Calculated properties

1. Pd₅Al in No. 62: RPBE//rev-vdW-DF2 (remark: counts from a falsely ferromagnetic state of an element) E_form -0.5 eV/atom